Relaxed structures from a DFT study of B on Mg's site next to Li on Mg's site in MgO (Fm-3m)

They can include metastable forms and reference structures, such as a clean host or a free molecule. Learned potentials proposed many of the starting structures, and made any amorphous part.

A periodic cell (BLiMg78O80, charge -1, net moment 1 μB), relaxed in DD-r2SCAN (33.3% exact exchange):
160
Lattice="4.1658 8.3316 -8.3316 8.3316 8.3316 4.1658 8.3316 -8.3316 4.1658" pbc="T T T"
Mg 4.082 6.289 -6.265
O 6.21 6.253 -6.278
Mg 6.211 8.333 -6.275
Mg 8.335 10.415 -6.238
O 8.369 2.047 -4.175
Mg 10.463 2.084 -4.177
Mg 4.155 4.179 -4.17
O 6.254 4.162 -4.171
Mg 8.333 4.158 -4.174
O 10.407 4.169 -4.17
O 8.32 6.243 -4.174
Mg 10.41 6.246 -4.171
O 12.493 6.247 -4.166
Mg 6.233 6.252 -4.177
O 6.247 8.327 -4.162
Mg 8.317 8.33 -4.174
O 10.412 8.314 -4.166
O 8.312 10.392 -4.168
Mg 10.405 10.367 -4.158
O 10.412 12.308 -4.165
Mg 12.41 12.506 -4.174
O 2.089 4.154 -4.135
O 4.184 6.244 -4.126
Mg 10.454 -0.083 -2.1
O 8.355 -0.006 -2.103
O 10.418 2.047 -2.115
Mg 12.497 2.045 -2.109
O 2.097 2.092 -2.079
Mg 4.171 2.089 -2.078
O 6.261 2.088 -2.08
Mg 8.348 2.058 -2.096
O 14.583 2.086 -2.086
O 4.183 4.171 -2.064
Mg 6.254 4.163 -2.084
O 8.334 4.156 -2.088
Mg 10.417 4.154 -2.09
O 12.487 4.164 -2.081
Mg 14.581 4.167 -2.069
O 6.259 6.248 -2.079
Mg 8.334 6.246 -2.095
O 10.409 6.244 -2.088
Mg 12.493 6.246 -2.088
O 14.556 6.252 -2.096
O 8.332 8.328 -2.087
Mg 10.417 8.333 -2.082
O 12.496 8.33 -2.085
Mg 14.575 8.331 -2.077
Mg 8.343 10.433 -2.098
O 10.417 10.394 -2.068
Mg 12.483 10.425 -2.089
O 14.579 10.423 -2.085
Mg 16.661 10.414 -2.079
O 12.491 12.522 -2.102
Mg 14.556 12.514 -2.096
O 16.653 12.499 -2.086
Mg 10.412 12.566 -2.144
O 12.495 -0.001 -2.032
Mg 16.666 6.26 -1.995
B 19.179 6.684 -0.369
O 18.833 8.132 -0.102
Mg 6.258 -2.083 -0.01
O 8.316 -2.082 0.028
O 2.129 0.003 -0.006
Mg 4.171 0.009 0
O 6.255 0.001 -0.007
Mg 8.345 -0.016 -0.006
O 10.412 0.014 0.039
Mg 12.493 -0.004 0.006
Li 0.087 0.09 -0.014
Mg 2.069 2.067 0.005
O 4.18 2.095 0.006
Mg 6.256 2.085 0.009
O 8.337 2.081 -0.005
Mg 10.417 2.065 -0.005
O 12.489 2.082 0.007
Mg 14.581 2.088 -0.005
O 14.553 4.148 0
Mg 4.179 4.172 0.026
O 6.262 4.2 0.037
Mg 8.332 4.159 0.003
O 10.408 4.161 -0.005
Mg 12.491 4.151 -0.003
Mg 16.723 4.228 0.006
O 8.331 6.248 -0.012
O 12.48 6.247 0
Mg 14.53 6.24 0.009
O 16.471 6.248 0.001
Mg 6.266 6.262 -0.03
Mg 10.423 6.252 -0.012
Mg 16.67 8.247 -0.009
O 10.427 8.331 -0.01
Mg 12.492 8.345 0.001
Mg 8.352 8.358 -0.024
O 14.557 8.352 -0.004
Mg 10.417 10.432 -0.008
O 12.502 10.429 -0.002
Mg 14.584 10.409 -0.003
Mg 10.413 -2.088 0.054
Mg 16.73 6.247 2.022
Mg 8.395 6.301 2.03
O 8.357 8.361 1.99
Mg 6.254 -4.16 2.077
O 8.334 -4.16 2.086
Mg 10.422 -4.171 2.097
Mg 4.156 -2.078 2.075
O 6.24 -2.085 2.085
Mg 8.329 -2.085 2.089
O 10.426 -2.083 2.115
Mg 12.508 -2.083 2.096
O 4.165 -0.007 2.083
Mg 6.249 -0.007 2.075
O 8.333 -0.005 2.091
Mg 10.416 0.005 2.095
O 12.502 0.002 2.1
Mg 14.583 0.01 2.074
O 6.255 2.058 2.067
Mg 8.329 2.077 2.088
O 10.412 2.091 2.093
Mg 12.496 2.088 2.084
O 14.577 2.086 2.085
O 4.19 4.188 2.093
O 8.331 4.183 2.081
Mg 10.405 4.167 2.09
O 12.484 4.168 2.088
Mg 14.587 4.18 2.071
O 16.663 4.172 2.081
O 10.414 6.255 2.084
Mg 12.494 6.256 2.089
O 14.554 6.251 2.099
O 12.501 8.34 2.079
Mg 14.588 8.321 2.076
Mg 10.4 8.355 2.098
Mg 6.261 4.165 2.169
O 18.746 6.249 2.279
O 6.357 6.358 2.283
O 8.128 6.338 4.064
O 8.333 -6.202 4.159
Mg 8.34 -4.165 4.168
O 10.43 -4.158 4.177
Mg 10.425 -2.085 4.185
O 12.54 -2.075 4.21
Mg 8.337 -0.005 4.168
O 10.424 -0.001 4.173
Mg 12.499 0.003 4.177
O 14.583 0.001 4.156
O 8.348 2.06 4.165
Mg 10.402 2.094 4.17
O 12.492 2.093 4.171
Mg 14.588 2.105 4.151
O 16.661 2.1 4.152
O 10.373 4.207 4.161
Mg 12.489 4.178 4.165
O 14.576 4.167 4.166
Mg 16.678 4.179 4.159
O 12.494 6.249 4.169
Mg 10.412 6.3 4.159
O 12.514 0.003 6.248
Mg 14.632 0.068 6.196
O 14.584 2.09 6.248
Mg 16.685 2.073 6.262

A periodic cell (BLiMg78O80), relaxed in r2SCAN:
160
Lattice="4.2038 8.4076 -8.4076 8.4076 8.4076 4.2038 8.4076 -8.4076 4.2038" pbc="T T T"
O 6.305 6.304 -6.32
Mg 6.309 8.418 -6.313
O 8.432 12.616 -6.285
Mg 4.302 6.292 -6.214
O 8.392 2.117 -4.205
Mg 10.495 2.135 -4.218
Mg 4.218 4.184 -4.182
O 6.305 4.211 -4.2
Mg 8.401 4.201 -4.21
O 10.51 4.216 -4.209
Mg 12.614 4.209 -4.2
O 4.184 6.31 -4.198
Mg 6.326 6.303 -4.187
O 8.408 6.31 -4.213
Mg 10.512 6.302 -4.207
O 6.311 8.412 -4.213
Mg 8.413 8.41 -4.209
O 10.508 8.393 -4.211
Mg 10.55 10.445 -4.208
O 12.6 10.471 -4.205
O 8.456 10.554 -4.202
O 10.575 12.915 -4.139
O 12.307 14.648 -4.137
B 11.088 14.134 -3.696
Mg 10.515 0.034 -2.184
O 8.433 -0.028 -2.112
O 12.607 -0.026 -2.105
O 2.094 2.094 -2.091
Mg 4.203 2.092 -2.093
O 6.304 2.091 -2.103
Mg 8.409 2.099 -2.117
O 10.512 2.12 -2.093
Mg 12.609 2.116 -2.103
O 14.718 2.102 -2.098
O 4.198 4.2 -2.101
Mg 6.309 4.195 -2.103
O 8.407 4.206 -2.11
Mg 10.507 4.209 -2.101
O 12.609 4.208 -2.1
Mg 14.715 4.218 -2.098
O 6.303 6.31 -2.117
Mg 8.412 6.306 -2.106
O 10.508 6.307 -2.107
Mg 12.606 6.307 -2.103
O 14.693 6.305 -2.112
Mg 16.87 6.313 -2.051
O 8.411 8.416 -2.116
Mg 10.511 8.395 -2.097
O 12.602 8.406 -2.098
Mg 14.718 8.402 -2.095
Mg 8.402 10.509 -2.11
O 10.512 10.509 -2.118
Mg 12.627 10.523 -2.12
O 14.711 10.508 -2.105
Mg 14.696 12.591 -2.121
Mg 10.524 12.51 -2.009
O 12.604 12.616 -2.033
O 10.506 -4.186 0.009
Mg 6.312 -2.101 -0.014
O 8.452 -2.108 -0.048
O 2.056 -0.046 0.011
Mg 4.207 -0.001 0.002
O 6.313 0.002 -0.001
Mg 8.418 -0.004 -0.02
O 10.515 -0.045 -0.047
Mg 12.606 0.013 0
Mg 2.095 2.099 0.008
O 4.199 2.094 0.009
Mg 6.313 2.108 0
O 8.41 2.088 -0.012
Mg 10.502 2.105 -0.008
O 12.605 2.095 -0.005
Mg 14.715 2.115 -0.004
Mg 4.212 4.213 0.009
O 6.301 4.189 -0.028
Mg 8.407 4.201 -0.012
O 10.509 4.207 -0.001
Mg 12.597 4.203 0.004
O 14.693 4.194 0.002
Mg 16.79 4.285 0
Mg 6.298 6.315 -0.029
O 8.415 6.31 -0.029
Mg 10.493 6.301 0.007
O 12.588 6.308 0.01
Mg 14.677 6.32 -0.014
O 16.674 6.31 -0.003
Mg 8.392 8.399 0.004
O 10.498 8.404 0.007
Mg 12.603 8.411 0.002
O 14.69 8.42 0.003
Mg 16.864 8.358 -0.013
Mg 20.937 8.433 0.002
O 18.912 8.548 -0.003
Mg 10.508 10.483 0.026
O 12.597 10.504 0.01
Mg 14.718 10.498 -0.003
Mg 10.512 -2.105 0.099
O 19.022 6.2 1.772
O 6.303 6.308 1.966
Mg 16.784 6.299 2.018
O 4.206 -4.198 2.101
Mg 6.306 -4.204 2.094
O 8.413 -4.197 2.098
Mg 10.508 -4.215 2.126
Mg 4.217 -2.107 2.101
O 6.317 -2.101 2.087
Mg 8.406 -2.101 2.11
O 10.507 -2.102 2.117
Mg 12.615 -2.099 2.119
O 4.208 0.006 2.101
Mg 6.317 -0.001 2.092
O 8.412 -0.007 2.086
Mg 10.507 0.01 2.114
O 12.606 0.002 2.091
Mg 14.711 0.01 2.099
Mg 4.219 2.124 2.11
O 6.311 2.136 2.133
Mg 8.406 2.129 2.113
O 10.506 2.094 2.093
Mg 12.605 2.106 2.103
O 14.718 2.109 2.091
O 8.402 4.203 2.056
Mg 10.474 4.203 2.119
O 12.603 4.205 2.101
Mg 14.702 4.205 2.097
O 16.844 4.208 2.096
Mg 6.341 4.277 2.083
Mg 8.331 6.269 2.085
O 10.464 6.301 2.142
Mg 12.604 6.301 2.103
O 14.693 6.304 2.112
O 8.399 8.384 2.124
Mg 10.484 8.389 2.119
O 12.594 8.401 2.115
Mg 14.713 8.404 2.09
O 8.419 -6.286 4.209
O 10.516 -4.206 4.212
O 8.406 -2.102 4.199
Mg 10.52 -2.098 4.221
O 12.6 -2.102 4.189
Mg 8.42 -0.007 4.205
O 10.511 0.001 4.203
Mg 12.616 -0.002 4.213
O 14.715 0.016 4.181
Mg 10.497 2.112 4.204
O 12.612 2.1 4.198
Mg 14.712 2.093 4.208
O 16.826 2.103 4.201
Li 8.552 4.054 4.156
O 10.542 4.213 4.207
Mg 12.616 4.191 4.203
O 14.722 4.208 4.193
Mg 16.807 4.204 4.204
Mg 10.57 6.265 4.204
O 12.622 6.31 4.208
O 12.609 0.002 6.303
Mg 12.616 2.094 6.308
O 14.717 2.121 6.288
Mg 16.801 2.098 6.311
Mg 14.706 -0.054 6.356

A periodic cell (BLiMg78O80, charge -1, net moment 1 μB), relaxed in r2SCAN:
160
Lattice="4.2038 8.4076 -8.4076 8.4076 8.4076 4.2038 8.4076 -8.4076 4.2038" pbc="T T T"
Mg 4.119 6.347 -6.321
O 6.267 6.311 -6.336
Mg 6.268 8.409 -6.332
Mg 8.412 10.51 -6.295
O 12.401 14.802 -4.304
O 8.445 2.066 -4.213
Mg 10.558 2.108 -4.215
O 2.108 4.192 -4.173
Mg 4.193 4.217 -4.208
O 6.311 4.2 -4.21
Mg 8.408 4.196 -4.212
O 10.502 4.208 -4.208
O 4.222 6.301 -4.164
Mg 6.289 6.309 -4.215
O 8.396 6.301 -4.212
Mg 10.505 6.304 -4.209
O 12.607 6.304 -4.204
O 6.304 8.403 -4.2
Mg 8.392 8.406 -4.213
O 10.507 8.391 -4.204
O 8.388 10.486 -4.206
Mg 10.5 10.462 -4.196
O 10.507 12.42 -4.203
Mg 12.523 12.62 -4.212
Mg 10.507 12.681 -2.164
Mg 10.549 -0.084 -2.118
O 8.432 -0.007 -2.123
O 12.609 -0.001 -2.05
O 2.116 2.111 -2.098
Mg 4.209 2.108 -2.097
O 6.319 2.107 -2.099
Mg 8.424 2.077 -2.116
O 10.513 2.065 -2.135
Mg 12.61 2.064 -2.128
O 14.716 2.105 -2.105
O 4.221 4.209 -2.083
Mg 6.311 4.201 -2.103
O 8.41 4.194 -2.108
Mg 10.512 4.192 -2.109
O 12.6 4.202 -2.1
Mg 14.714 4.205 -2.088
O 6.317 6.305 -2.099
Mg 8.41 6.304 -2.115
O 10.504 6.301 -2.107
Mg 12.607 6.303 -2.107
O 14.689 6.309 -2.115
O 8.408 8.404 -2.106
Mg 10.512 8.409 -2.101
O 12.61 8.406 -2.105
Mg 14.708 8.407 -2.096
Mg 8.419 10.528 -2.118
O 10.512 10.489 -2.086
Mg 12.597 10.52 -2.108
O 14.712 10.519 -2.105
Mg 16.813 10.509 -2.097
O 12.604 12.637 -2.122
Mg 14.688 12.629 -2.116
O 16.806 12.614 -2.106
Mg 16.819 6.317 -2.013
B 19.353 6.744 -0.367
O 19.004 8.201 -0.101
Mg 6.315 -2.102 -0.01
O 8.391 -2.101 0.028
O 2.149 0.003 -0.006
Mg 4.209 0.01 0
O 6.313 0.001 -0.008
Mg 8.421 -0.016 -0.006
O 10.507 0.014 0.04
Mg 12.607 -0.004 0.006
Li 0.088 0.091 -0.013
Mg 2.088 2.086 0.005
O 4.218 2.115 0.007
Mg 6.314 2.103 0.009
O 8.413 2.1 -0.005
Mg 10.512 2.084 -0.005
O 12.603 2.101 0.007
Mg 14.715 2.107 -0.005
Mg 4.218 4.21 0.026
O 6.319 4.238 0.037
Mg 8.407 4.197 0.004
O 10.503 4.198 -0.005
Mg 12.605 4.188 -0.003
O 14.685 4.185 -0.001
Mg 16.877 4.267 0.006
Mg 6.323 6.318 -0.033
O 8.407 6.305 -0.013
Mg 10.519 6.309 -0.012
O 12.594 6.304 0
Mg 14.663 6.297 0.009
O 16.622 6.304 0.001
Mg 16.822 8.322 -0.009
Mg 8.428 8.434 -0.024
O 10.522 8.407 -0.01
Mg 12.605 8.421 0.001
O 14.69 8.429 -0.004
Mg 10.512 10.527 -0.008
O 12.616 10.524 -0.002
Mg 14.716 10.504 -0.004
Mg 10.508 -2.108 0.054
Mg 16.883 6.304 2.04
Mg 8.47 6.359 2.048
O 8.434 8.437 2.008
Mg 6.311 -4.197 2.096
O 8.41 -4.198 2.105
Mg 10.517 -4.209 2.116
Mg 4.195 -2.096 2.094
O 6.297 -2.104 2.104
Mg 8.405 -2.104 2.108
O 10.522 -2.102 2.134
Mg 12.622 -2.102 2.114
O 4.203 -0.007 2.102
Mg 6.306 -0.007 2.094
O 8.409 -0.005 2.11
Mg 10.512 0.005 2.114
O 12.616 0.002 2.119
Mg 14.716 0.01 2.092
O 6.312 2.076 2.086
Mg 8.405 2.095 2.107
O 10.507 2.11 2.113
Mg 12.61 2.107 2.103
O 14.71 2.106 2.104
O 4.228 4.226 2.112
O 8.406 4.22 2.1
Mg 10.499 4.205 2.109
O 12.598 4.207 2.108
Mg 14.721 4.218 2.09
O 16.816 4.21 2.1
O 10.509 6.312 2.104
Mg 12.609 6.313 2.108
O 14.687 6.308 2.118
Mg 10.494 8.432 2.118
O 12.615 8.416 2.098
Mg 14.721 8.397 2.095
Mg 6.318 4.204 2.189
O 18.916 6.306 2.299
O 6.412 6.414 2.305
O 8.409 -6.258 4.197
Mg 8.417 -4.202 4.206
O 10.525 -4.196 4.215
Mg 10.52 -2.104 4.223
O 12.655 -2.095 4.248
Mg 8.413 -0.005 4.206
O 10.519 -0.001 4.211
Mg 12.613 0.002 4.215
O 14.715 0.001 4.194
O 8.424 2.078 4.203
Mg 10.497 2.113 4.208
O 12.606 2.112 4.209
Mg 14.721 2.124 4.188
O 16.814 2.12 4.19
O 10.467 4.246 4.199
Mg 12.604 4.215 4.203
O 14.709 4.205 4.204
Mg 16.831 4.217 4.197
O 12.609 6.306 4.207
Mg 10.512 6.357 4.197
O 12.628 0.003 6.306
Mg 14.765 0.067 6.252
O 14.717 2.109 6.306
Mg 16.837 2.092 6.319

A periodic cell (BLiMg78O80, charge +1, net moment 1 μB), relaxed in HSEsol:
160
Lattice="4.1752 8.3503 -8.3503 8.3503 8.3503 4.1752 8.3503 -8.3503 4.1752" pbc="T T T"
O 6.261 6.262 -6.282
Mg 6.266 8.36 -6.272
Mg 8.357 10.449 -6.253
Mg 4.273 6.252 -6.172
O 8.383 12.537 -6.241
Mg 12.453 0.03 -4.173
O 8.336 2.102 -4.177
Mg 10.424 2.131 -4.183
Mg 4.187 4.157 -4.159
O 6.259 4.181 -4.177
Mg 8.343 4.174 -4.185
O 10.436 4.188 -4.178
Mg 12.526 4.182 -4.17
O 4.154 6.266 -4.172
Mg 6.283 6.26 -4.172
O 8.35 6.265 -4.185
Mg 10.44 6.258 -4.179
Mg 8.355 8.35 -4.183
O 10.434 8.33 -4.179
O 6.266 8.354 -4.187
Mg 10.476 10.355 -4.172
O 12.511 10.399 -4.177
O 8.398 10.479 -4.173
O 10.488 12.844 -4.139
O 12.201 14.56 -4.139
B 11.006 14.041 -3.668
Mg 10.443 0.031 -2.166
O 8.378 -0.029 -2.101
O 12.518 -0.029 -2.097
O 2.082 2.08 -2.075
Mg 4.175 2.079 -2.079
O 6.263 2.086 -2.081
Mg 8.352 2.084 -2.101
O 10.438 2.102 -2.083
Mg 12.522 2.099 -2.087
O 14.617 2.087 -2.085
O 4.176 4.177 -2.079
Mg 6.265 4.16 -2.104
O 8.343 4.182 -2.088
Mg 10.435 4.179 -2.085
O 12.52 4.178 -2.084
Mg 14.604 4.178 -2.082
O 6.259 6.267 -2.121
Mg 8.36 6.262 -2.106
O 10.427 6.263 -2.082
Mg 12.515 6.264 -2.087
O 14.588 6.262 -2.099
Mg 10.439 8.336 -2.08
O 12.514 8.348 -2.082
O 8.347 8.351 -2.092
Mg 14.605 8.357 -2.081
Mg 8.346 10.435 -2.094
O 10.438 10.434 -2.103
O 14.609 10.438 -2.092
Mg 16.694 10.444 -2.086
Mg 12.538 10.452 -2.107
Mg 14.594 12.508 -2.11
Mg 16.653 6.274 -2.043
Mg 10.448 12.422 -1.992
O 12.51 12.536 -2.037
Mg 6.257 6.27 -0.131
O 10.436 -4.159 0.012
Mg 6.274 -2.087 -0.015
O 8.398 -2.095 -0.048
O 2.043 -0.047 0.008
Mg 4.182 -0.001 0.001
O 6.273 0.001 -0.003
Mg 8.362 -0.006 -0.019
O 10.445 -0.045 -0.045
Mg 12.52 0.012 -0.003
Mg 2.081 2.084 0.008
O 4.177 2.084 0.011
Mg 6.271 2.081 -0.001
O 8.349 2.078 -0.008
Mg 10.432 2.086 -0.007
O 12.52 2.079 -0.003
Mg 14.614 2.098 -0.004
Mg 4.177 4.176 0.014
O 6.259 4.2 0.005
Mg 8.355 4.165 -0.006
O 10.432 4.181 0.003
Mg 12.512 4.172 0.005
O 14.596 4.166 0.001
Mg 16.672 4.245 0.001
O 8.318 6.266 0.006
Mg 10.432 6.257 0.007
O 12.504 6.264 0.01
Mg 14.569 6.276 -0.006
O 16.575 6.269 -0.021
Mg 8.342 8.348 0.009
O 10.423 8.342 0.012
Mg 16.738 8.312 -0.013
Mg 12.518 8.355 0.003
O 14.594 8.362 0.002
O 18.78 8.477 -0.02
Mg 10.438 10.413 0.026
O 12.512 10.435 0.009
Mg 14.615 10.43 -0.004
Mg 10.44 -2.091 0.098
O 18.892 6.155 1.759
O 8.336 4.183 2.05
O 6.241 6.282 2.045
Mg 16.673 6.256 2.008
O 4.177 -4.169 2.084
Mg 6.263 -4.169 2.08
O 8.358 -4.167 2.085
Mg 10.438 -4.186 2.112
Mg 4.193 -2.093 2.086
O 6.275 -2.087 2.073
Mg 8.348 -2.088 2.095
O 10.444 -2.089 2.111
Mg 12.522 -2.086 2.089
O 4.18 0.004 2.085
Mg 6.274 -0.009 2.078
O 8.356 -0.009 2.074
Mg 10.436 0.009 2.099
O 12.526 -0.004 2.085
Mg 14.611 0.015 2.069
O 6.268 2.112 2.119
Mg 8.357 2.103 2.102
O 10.435 2.079 2.08
Mg 12.519 2.091 2.088
O 14.619 2.086 2.084
Mg 6.298 4.163 2.083
Mg 10.414 4.165 2.107
O 12.521 4.174 2.086
Mg 14.604 4.176 2.083
O 16.732 4.18 2.079
Mg 8.356 6.225 2.085
O 10.402 6.257 2.127
Mg 12.525 6.258 2.089
O 14.602 6.26 2.09
O 8.334 8.319 2.109
Mg 10.423 8.34 2.106
O 12.512 8.345 2.099
Mg 14.614 8.347 2.077
Li 8.501 4.018 4.137
O 8.359 -6.245 4.179
O 10.448 -4.173 4.186
O 8.347 -2.089 4.174
Mg 10.433 -2.085 4.188
O 12.551 -2.087 4.192
Mg 8.361 -0.01 4.177
O 10.442 -0.004 4.177
Mg 12.521 0.007 4.186
O 14.614 -0.02 4.185
Mg 10.425 2.098 4.175
O 12.531 2.083 4.171
Mg 14.613 2.093 4.175
O 16.707 2.085 4.175
O 10.47 4.186 4.175
Mg 12.534 4.164 4.174
O 14.624 4.18 4.163
Mg 16.694 4.177 4.177
Mg 10.517 6.224 4.181
O 12.543 6.267 4.177
O 14.617 2.112 6.244
O 12.525 0.001 6.259
Mg 14.601 0.049 6.305
Mg 16.697 2.095 6.269

A periodic cell (BLiMg78O80), relaxed in HSEsol:
160
Lattice="4.1752 8.3503 -8.3503 8.3503 8.3503 4.1752 8.3503 -8.3503 4.1752" pbc="T T T"
O 6.263 6.262 -6.277
Mg 6.266 8.361 -6.269
Mg 4.272 6.25 -6.173
O 8.374 12.53 -6.242
O 8.335 2.102 -4.177
Mg 10.424 2.121 -4.189
Mg 4.189 4.156 -4.154
O 6.261 4.182 -4.173
Mg 8.344 4.173 -4.182
O 10.438 4.187 -4.18
Mg 12.528 4.181 -4.171
O 4.155 6.267 -4.169
Mg 6.283 6.261 -4.159
O 8.351 6.267 -4.184
Mg 10.441 6.26 -4.178
O 10.437 8.337 -4.183
O 6.268 8.355 -4.184
Mg 8.356 8.354 -4.18
Mg 10.478 10.377 -4.179
O 12.514 10.401 -4.176
O 8.398 10.482 -4.173
O 10.501 12.825 -4.112
O 12.224 14.549 -4.111
B 11.009 14.04 -3.674
Mg 10.443 0.033 -2.168
O 8.375 -0.027 -2.096
O 12.522 -0.026 -2.091
O 2.08 2.079 -2.077
Mg 4.174 2.078 -2.079
O 6.261 2.077 -2.088
Mg 8.352 2.084 -2.102
O 10.441 2.106 -2.079
Mg 12.523 2.101 -2.088
O 14.618 2.087 -2.084
O 4.169 4.171 -2.087
Mg 6.266 4.167 -2.089
O 8.35 4.177 -2.096
Mg 10.436 4.18 -2.087
O 12.524 4.179 -2.086
Mg 14.615 4.189 -2.083
O 6.26 6.267 -2.102
Mg 8.355 6.263 -2.091
O 10.437 6.264 -2.093
Mg 12.52 6.264 -2.089
O 14.594 6.262 -2.098
Mg 10.44 8.338 -2.083
O 12.517 8.349 -2.084
Mg 14.618 8.345 -2.081
O 8.353 8.358 -2.101
Mg 8.345 10.437 -2.095
O 10.44 10.436 -2.104
O 14.611 10.437 -2.09
Mg 12.541 10.451 -2.106
Mg 14.596 12.506 -2.107
Mg 16.754 6.27 -2.038
Mg 10.452 12.425 -1.996
O 12.516 12.532 -2.023
O 10.434 -4.158 0.009
Mg 6.269 -2.086 -0.014
O 8.394 -2.094 -0.048
O 2.042 -0.046 0.011
Mg 4.177 -0.001 0.001
O 6.27 0.002 -0.001
Mg 8.36 -0.003 -0.019
O 10.444 -0.045 -0.047
Mg 12.521 0.013 0
Mg 2.081 2.084 0.007
O 4.17 2.079 0.008
Mg 6.27 2.093 0
O 8.353 2.074 -0.012
Mg 10.431 2.09 -0.008
O 12.52 2.081 -0.004
Mg 14.615 2.101 -0.003
Mg 4.183 4.184 0.009
O 6.259 4.161 -0.027
Mg 8.35 4.173 -0.011
O 10.437 4.178 -0.001
Mg 12.512 4.175 0.003
O 14.593 4.165 0.002
Mg 16.676 4.254 0
Mg 6.255 6.272 -0.028
O 8.357 6.267 -0.028
Mg 10.422 6.258 0.007
O 12.503 6.265 0.01
Mg 14.577 6.276 -0.013
O 16.562 6.267 -0.003
Mg 8.335 8.342 0.004
O 10.427 8.347 0.007
Mg 16.748 8.301 -0.012
Mg 12.517 8.354 0.002
O 14.591 8.363 0.003
Mg 20.796 8.375 0.002
O 18.783 8.488 -0.003
Mg 10.437 10.412 0.026
O 12.511 10.434 0.009
Mg 14.618 10.427 -0.003
Mg 10.44 -2.091 0.096
O 18.891 6.159 1.759
O 8.346 4.174 2.044
O 6.26 6.265 1.956
Mg 16.67 6.256 2.005
O 4.177 -4.17 2.086
Mg 6.263 -4.176 2.08
O 8.355 -4.168 2.083
Mg 10.437 -4.186 2.111
Mg 4.188 -2.092 2.087
O 6.273 -2.086 2.073
Mg 8.349 -2.087 2.095
O 10.435 -2.088 2.103
Mg 12.529 -2.085 2.104
O 4.18 0.006 2.087
Mg 6.273 0 2.078
O 8.354 -0.007 2.072
Mg 10.436 0.009 2.099
O 12.52 0.002 2.077
Mg 14.611 0.009 2.085
Mg 4.19 2.109 2.096
O 6.268 2.122 2.118
Mg 8.35 2.115 2.099
O 10.434 2.08 2.078
Mg 12.519 2.091 2.089
O 14.618 2.095 2.077
Mg 6.298 4.247 2.069
Mg 10.403 4.174 2.104
O 12.517 4.176 2.086
Mg 14.602 4.176 2.083
O 16.729 4.179 2.083
Mg 8.275 6.226 2.071
O 10.393 6.258 2.127
Mg 12.518 6.258 2.089
O 14.593 6.261 2.097
O 8.343 8.328 2.109
Mg 10.413 8.333 2.104
O 12.508 8.344 2.1
Mg 14.612 8.347 2.076
Li 8.495 4.026 4.128
O 8.362 -6.244 4.18
O 10.444 -4.178 4.183
O 8.349 -2.088 4.171
Mg 10.448 -2.084 4.192
O 12.514 -2.088 4.161
Mg 8.363 -0.007 4.176
O 10.44 0.002 4.174
Mg 12.53 -0.002 4.185
O 14.615 0.015 4.154
Mg 10.426 2.098 4.175
O 12.526 2.086 4.17
Mg 14.611 2.079 4.18
O 16.712 2.088 4.172
O 10.469 4.184 4.178
Mg 12.53 4.163 4.175
O 14.621 4.179 4.165
Mg 16.693 4.175 4.176
Mg 10.495 6.222 4.176
O 12.535 6.267 4.18
O 14.617 2.106 6.246
Mg 14.606 -0.053 6.312
O 12.523 0.003 6.26
Mg 12.53 2.08 6.265
Mg 16.686 2.083 6.268
